## rutile GeO2, point defect Ni_Ge
DFT (r2SCAN) results
unpaired-electron count n_unp at a net charge of 0: 0.0
unpaired-electron count n_unp at a net charge of -1: 1
unpaired-electron count n_unp at a net charge of -2: 2
Ni site-projected magnetic moment inside the PAW augmentation sphere, defect charge -1: 0.87 μB
Ni site-projected magnetic moment inside the PAW augmentation sphere, defect charge -2: 1.66 μB

## YAG (Al5Y3O12) (Ia-3d), point defect Cr_Al, at the 16a Wyckoff position with 6 O nearest neighbours, average distance 1.92 Å
DFT (r2SCAN) results
unpaired-electron count n_unp at a net charge of +3: 0.0
unpaired-electron count n_unp at a net charge of +2: 1
unpaired-electron count n_unp at a net charge of +1: 2
unpaired-electron count n_unp at a net charge of 0: 3
unpaired-electron count n_unp at a net charge of -1: 4
Cr site-projected magnetic moment inside the PAW augmentation sphere, defect charge +2: 1.11 μB

## CaF2 (Fm-3m), point defect Au_i
DFT (r2SCAN) results
remark: the spin is unsure; a lower state may be missing; the guest may have taken a host atom's site
unpaired-electron count n_unp at a net charge of +3: 0.0
unpaired-electron count n_unp at a net charge of +2: 1
unpaired-electron count n_unp at a net charge of -1: 0.0
Au site-projected magnetic moment inside the PAW augmentation sphere, defect charge +2: 0.63 μB

## HfZrO4 (P-1), Re on Hf's site, an ordered alloy
DFT (r2SCAN) results
remark: the spin is unsure
unpaired-electron count n_unp at a net charge of +3: 0.0
unpaired-electron count n_unp at a net charge of +2: 1
unpaired-electron count n_unp at a net charge of +1: 2
unpaired-electron count n_unp at a net charge of 0: 3
unpaired-electron count n_unp at a net charge of -1: 2
unpaired-electron count n_unp at a net charge of -3: 0.0

## zircon-type HfSiO4, Si-site vanadium
DFT (r2SCAN) results
unpaired-electron count n_unp at a net charge of +1: 0.0
unpaired-electron count n_unp at a net charge of 0: 1
unpaired-electron count n_unp at a net charge of -1: 2
unpaired-electron count n_unp at a net charge of -2: 3
V site-projected magnetic moment inside the PAW augmentation sphere, defect charge 0: 0.91 μB
V site-projected magnetic moment inside the PAW augmentation sphere, defect charge -1: 1.74 μB

## Al7BN8 (Cm), point defect K_i, alloy with ordered site occupancies
DFT (r2SCAN) results
remark: a lower state may be missing
unpaired-electron count n_unp at a net charge of +1: 0.0

## ordered Mg0.5Zn0.5Se (P-4m2), point defect P_i, alloy with ordered site occupancies
r²SCAN+rVV10 results
remark: the spin is unsure; a lower state may be missing
unpaired-electron count n_unp at a net charge of +1: 0.0
unpaired-electron count n_unp at a net charge of 0: 1
unpaired-electron count n_unp at a net charge of -1: 0.0
P site-projected magnetic moment inside the PAW augmentation sphere, defect charge 0: 0.26 μB